compound, symmetry, functional, result
cubic Hf₃Ag, Pm3̄n, DFT-r2SCAN, unscreened plasma energy of free electrons 4.05 eV; lowest plasmon 15.63 eV; plasmonic quality −ε1/ε2 at 633 nm 0.46; sunlight absorbed by an opaque piece 35 %; daylight through a 10 nm film 19 %; mean interband ε2 from 800 to 2500 nm 40
orthorhombic PrPdSn, Pnma, DFT-r2SCAN, unscreened plasma energy of free electrons 3.22 eV; least unscreened plasma energy over polarisations 2.88 eV; lowest plasmon 12.99 eV; sunlight absorbed by an opaque piece 50 %; daylight through a 10 nm film 35 %; width of hyperbolic range 0.00 eV
tetragonal Y₅IrCu₄, P4/mmm, DFT-r2SCAN, unscreened plasma energy of free electrons 4.52 eV; least unscreened plasma energy over polarisations 3.81 eV; lowest plasmon 12.08 eV; plasmonic quality −ε1/ε2 at 633 nm 0.35; sunlight absorbed by an opaque piece 39 %; daylight through a 10 nm film 47 %
tetragonal Y₂Rh₅InGa₂, P4/mbm, DFT-r2SCAN, unscreened plasma energy of free electrons 3.71 eV; least unscreened plasma energy over polarisations 2.70 eV; lowest plasmon 12.01 eV; plasmonic quality −ε1/ε2 at 633 nm 0.19; sunlight absorbed by an opaque piece 43 %; daylight through a 10 nm film 27 %
WMo5, C2/m, DFT-r2SCAN, unscreened plasma energy of free electrons 8.10 eV; lowest plasmon 11.08 eV; sunlight absorbed by an opaque piece 34 %; daylight through a 10 nm film 14 %; width of hyperbolic range 0.00 eV; mean interband ε2 from 800 to 2500 nm 19
Zr4Rh3Pd, Pm, DFT-r2SCAN, unscreened plasma energy of free electrons 3.14 eV; least unscreened plasma energy over polarisations 3.01 eV; lowest plasmon 12.88 eV; sunlight absorbed by an opaque piece 45 %; daylight through a 10 nm film 22 %; width of hyperbolic range 0.00 eV
tetragonal Y₄GeTe₃, I4/mmm, r2SCAN+rVV10, unscreened plasma energy of free electrons 4.06 eV; least unscreened plasma energy over polarisations 3.23 eV; lowest plasmon 15.82 eV; sunlight absorbed by an opaque piece 59 %; daylight through a 10 nm film 49 %; width of hyperbolic range 0.00 eV
orthorhombic LaNiRhIn, Pmma, DFT-r2SCAN, unscreened plasma energy of free electrons 4.37 eV; least unscreened plasma energy over polarisations 4.02 eV; lowest plasmon 11.90 eV; plasmonic quality −ε1/ε2 at 633 nm 0.26; sunlight absorbed by an opaque piece 40 %; daylight through a 10 nm film 31 %
TaNb14Pd, Cmmm, DFT-r2SCAN, unscreened plasma energy of free electrons 5.55 eV; least unscreened plasma energy over polarisations 4.91 eV; lowest plasmon 11.15 eV; plasmonic quality −ε1/ε2 at 633 nm 0.44; sunlight absorbed by an opaque piece 30 %; daylight through a 10 nm film 20 %
tetragonal CaSc₄Cu₅, P4/mmm, DFT-r2SCAN, unscreened plasma energy of free electrons 4.49 eV; least unscreened plasma energy over polarisations 3.14 eV; lowest plasmon 12.48 eV; plasmonic quality −ε1/ε2 at 633 nm 0.51; sunlight absorbed by an opaque piece 38 %; daylight through a 10 nm film 53 %
Ta4Ru5Ga, P4/mmm, DFT-r2SCAN, unscreened plasma energy of free electrons 4.04 eV; least unscreened plasma energy over polarisations 1.57 eV; lowest plasmon 16.54 eV; sunlight absorbed by an opaque piece 44 %; daylight through a 10 nm film 18 %; width of hyperbolic range 0.17 eV
orthorhombic MgZrGaAl, Pmmm, DFT-r2SCAN, unscreened plasma energy of free electrons 5.15 eV; least unscreened plasma energy over polarisations 4.87 eV; lowest plasmon 15.09 eV; sunlight absorbed by an opaque piece 45 %; daylight through a 10 nm film 20 %; width of hyperbolic range 0.00 eV
tetragonal Sr₂AgAu₄Al₃, P4̄m2, DFT-r2SCAN, unscreened plasma energy of free electrons 5.13 eV; least unscreened plasma energy over polarisations 3.97 eV; lowest plasmon 8.29 eV; plasmonic quality −ε1/ε2 at 633 nm 1.3; sunlight absorbed by an opaque piece 26 %; daylight through a 10 nm film 34 %
Ni7Rh, Fm-3m, DFT-r2SCAN, unscreened plasma energy of free electrons 6.20 eV; plasmonic quality −ε1/ε2 at 633 nm 0.50; sunlight absorbed by an opaque piece 26 %; daylight through a 10 nm film 15 %; mean interband ε2 from 800 to 2500 nm 41
hexagonal Na₃Pd₃In₂, P6̄2m, DFT-r2SCAN, unscreened plasma energy of free electrons 4.61 eV; least unscreened plasma energy over polarisations 4.17 eV; lowest plasmon 9.06 eV; plasmonic quality −ε1/ε2 at 633 nm 0.18; sunlight absorbed by an opaque piece 38 %; daylight through a 10 nm film 35 %
rhombohedral YMg₂Pd₄In, R3̄m, DFT-r2SCAN, unscreened plasma energy of free electrons 5.60 eV; least unscreened plasma energy over polarisations 5.14 eV; lowest plasmon 11.87 eV; plasmonic quality −ε1/ε2 at 633 nm 0.62; sunlight absorbed by an opaque piece 35 %; daylight through a 10 nm film 37 %